amorphous SiO2 with 4.1 OH/nm², reaction O-H* + Ru(EtCp)2 → O-Ru(EtCp)* + EtCpH (Ru(EtCp)2 = bis(ethylcyclopentadienyl)ruthenium) at a full inhibitor layer of 1,3-diisopropylimidazol-2-ylidene (bound by IiPr + H* → C9H17N2*; 0.7 per nm²), surface cell area 1.45 nm² / r²SCAN+rVV10 (remark: one patch of a glass that a learned potential made; the slab has a lower form) / Bader net atomic charge of the reacting O at the saddle point -1.46 e / Bader net atomic charge of the reacting H at the saddle point 0.44 e / Bader net atomic charge of the reacting Ru at the saddle point 0.79 e / Bader net atomic charge of the reacting C at the saddle point -0.20 e